Calculated properties

Task: estimate the r2SCAN+rVV10 result for HoZnAsO (P4/nmm).
Answer: theoretical density 7.98 g/cm^3 and signed distance to the hull of all other phases (positive above) -39 meV/atom

Task: estimate the r2SCAN+rVV10 result for PrB$_3$O$_6$ (C2/c, no. 15).
Answer: lattice thermal conductivity along the a axis at 300 K from the Boltzmann transport equation with r2SCAN 7.89 W/mK, κ$_{ph}$(300 K) parallel to b from the Peierls–Boltzmann equation at the r²SCAN level 3.86 W/mK, c-axis lattice thermal conductivity at 300 K from the Boltzmann transport equation with r2SCAN 4.56 W/mK, κ-weighted median phonon MFP (r2SCAN, BTE, 300 K) 19.9 nm, Tr(κ$_L$)/3 of the isotopically pure material at 300 K (BTE, r2SCAN functional) 6.57 W/mK and 4-phonon to total scattering rate ratio for heat-carrying modes (phonon BTE, r2SCAN, 300 K) 12.0 %

Task: estimate the r2SCAN meta-GGA result for LiPd$_6$Al (P4/mmm, no. 123).
Answer: average volume per atom 14.4 Å3/atom

Q: What does r2SCAN meta-GGA give for BaAu$_{10}$Pb (Pmmm, no. 47)?
A: The bulk modulus K is 101 GPa.

Task: estimate the r2SCAN meta-GGA result for Ca2Zr7O16 (R-3).
Answer: theoretical density 5.22 g/cm^3, signed distance to the hull of all other phases (positive above) -4 meV/atom and atomization energy per atom 7.26 eV per atom

Task: estimate the Boltzmann equation in r2SCAN result for SrHgBr$_4$ (I4$_1$/a, no. 88).
Answer: mean fractional phonon linewidth ⟨Γ/ω⟩ at T = 300 K from r²SCAN 9.5 %

Task: estimate the r2SCAN meta-GGA result for BaCdSbH (P4/nmm, no. 129).
Answer: ε$_∞$ (r2SCAN) 10.15

Task: estimate the Meep, on r2SCAN+rVV10 result for AlSb (P63/mmc).
Answer: polarization extinction ratio (PER) of the wire grid at 193 nm 9.5 dB and pass-axis transmittance of the wire grid at 193 nm 29 %